Computed values

In3ScS6 (P2_1/m, no. 11) was studied in PBEsol, where its volume per atom equals 20 Å³ per atom.

Within r2SCAN+SOC, the (110) surface of CsBiN (C2/m) (9.2 Å film) (remark: doubtful) is found to have a N(E) within ~0.2 eV of EF of 0.486 states/eV per atom.

Within PBEsol, the B_C defect (next to 3 Mo and 3 Ti) in Mo3TiC2N2 (P3m1, no. 156) (1 in 8) is found to have a N(E) within ~0.4 eV of EF of 0.450 states/eV per atom, a spin polarization near the Fermi level of -1.51 %, a total spin magnetic moment of the cell of 1.486 μB and a largest local magnetic moment (spin contribution) of 0.223 μB.

Within r²SCAN, the (0 0 1) facet of Ir2LaMg4 (P4_2/mnm, no. 136) (10.0 Å film) is found to have a WF of 3.6 eV.